silicon carbide (SiC) in P6₃mc, Sn_Si at the C core of the vacancy-type Frank partial, 4H polytype, b = 1/4[0001], ξ along ⟨11-20⟩, faulted (0001) plane, lowest-energy core among those searched, 12.3 Å line length per defect by dielectric-dependent r2SCAN hybrid on r2SCAN geometries (remark: the same calculation in r2SCAN missed its lab check in Si) => dislocation binding energy of the defect with charge 0, positive if attractive 1.44 eV
HfO₂ on InGaZn₄O₇ (both amorphous), O atom (bonded to 2 Zn at 1.92 to 1.97 Å and 2 In at 2.13 to 2.35 Å; 5.0 Å from the defect's centre; 2.9 Å into the amorphous InGaZn4O7 from the interface) at an O vacancy (charge 0; 0.6 Å into the amorphous InGaZn4O7 from the interface) in a stack by HSE06 ΔSCF (remark: atoms' shifts narrowly missed their lab check; one small model of the interface) => O 1s core-electron binding energy shift (ΔCEBE), zeroed at the interior average of the amorphous InGaZn₄O₇ film without the defect -0.51 eV
SiI₂OH on Si-terminated Mo₅Si₃(110) by r2SCAN+rVV10//rev-vdW-DF2 (remark: the same calculation in rev-vdW-DF2 missed its lab check; some starts fell apart, so it may be short-lived) => E_form using H₂O, SiH₄, HI and H₂ gases as references -3.92 eV
α-cristobalite SiO₂(101) slab bearing 4.9 single silanols (≡Si-OH) per square nanometer of surface, band of the O-H stretch of weakly hydrogen-bonded OH bonded to Si (2 modes per cell) at the reacting site after the step O-MoCl4* + SiH4 → O-MoHCl3* + SiH3Cl (earlier: MoCl5 binds at O-H and loses Cl as HCl), cell area 1.6 nm² by rev-vdW-DF2 (remark: such values missed their lab check in r2SCAN+rVV10; the product may have lower forms) => intensity-weighted ⟨ν̃_harm⟩ 3602 cm^-1
a-InZnO (In:Zn = 5:1), O atom (bonded to 4 In; 2.70 Å from the defect) at an O vacancy with one H 3.7 Å away (charge -1; as H on metal; the missing O was bonded to 3 In; the metals nearest to the vacant site are In at 1.9 Å, In at 2.0 Å, In at 2.4 Å, In at 2.7 Å and Zn at 4.0 Å) by HSE06 on r2SCAN geometries (remark: such values missed their lab check; a learned potential made the glass; the structure isn't a minimum in HSE06; it may ionize in a larger cell; metals trap two of the electrons, and in HSE06 such forms are almost never as stable as charge +1) => nuclear quadrupole coupling constant C_Q of ¹⁷O -2.76 MHz
pristine (001) facet of m-HfO₂, Cl atom (bonded to Hf, and to Hf of the surface; one of 2 alike) of intact adsorbed HfCl4, at a coverage of 0.95/nm² by PBEsol ΔSCF on r2SCAN+rVV10 geometries (remark: its lab check passed, but had no case like this; the surface is metastable, as it has a lower form; partly dissociated, with a bond stretched by over 18%; a bond of the surface opens) => Cl 2p3/2 binding energy (referenced to the vacuum level of the adsorbate-free surface, calibrated to one measured line) 204.24 eV
reaction Ru(acac)2(CO)2* → Ru(acac)2(CO)* + CO* on Al/Ru-terminated RuAl(110), acac: acetylacetonate by harmonic transition-state theory on RPBE//rev-vdW-DF2 (remark: the reactant is unbound in this method, so this means little) => log10 of the forward rate coefficient in s⁻¹ at 200 °C 11.9, log10 of the forward rate coefficient in s⁻¹ at 300 °C 12.3, log10 of the forward rate coefficient in s⁻¹ at 400 °C 12.5
Mo((CH3)3CN)2Cl2 adsorbed on Mo(110) precovered with 2.3 (CH3)3CN per nm², surface cell area 1.75 nm² by rev-vdW-DF2 (remark: it may split as it lands) => shortest bond from adsorbate Mo to surface Mo 2.48 Å, shortest N-Mo distance (adsorbate N, surface Mo) 2.01 Å, shortest Cl-Mo distance (adsorbate Cl, surface Mo) 2.54 Å, r_max(C–C), adsorbate-internal bonds 1.54 Å, Mo–N bond length in the adsorbate 1.94 Å, C–N bond length in the adsorbate 1.47 Å